DFT results

Formula & System & Functional & Remark & Result \\
\hline
ScBr3* + AlCl2* → AlBrCl2* + ScBr2* step on the (111) surface of Al3Sc with mixed Al/Sc termination & - & r²SCAN+rVV10//rev-vdW-DF2 & the same calculation in rev-vdW-DF2 missed its lab check; the barrier may be too low, as DFT didn't follow the whole path; the top lies below the separated reactants or products & E$_{act}$ vs. separately adsorbed reactants 0.57 eV \\
clean Mo(110) surface & surface Mo atom (bonded to 10 Mo, and to Cl and Si of the adsorbate; 0.1 Å above the adsorbate-free surface's top heavy atom; one of 5 alike) beside reacted Si2Cl6 (split into 2 × ClSi (on Mo) and 4 × Cl (on Mo)), 0.89 nm⁻² coverage & r²SCAN ΔSCF on r²SCAN+rVV10 geometries & its lab check passed, but had no case like this; other products may be lower & binding energy of the Mo 3d5/2 photoemission line (zero at the Fermi level, calibrated using one measured line) 227.85 eV; E$_B$(Mo 3d5/2) − E$_B$(substrate Mo 3d5/2) -0.05 eV; Mo 3d5/2 XPS shift due to initial-state effects, measured from the substrate's own peak 0.05 eV; final-state relaxation term in BE(Mo 3d5/2) − BE(substrate Mo 3d5/2) -0.10 eV \\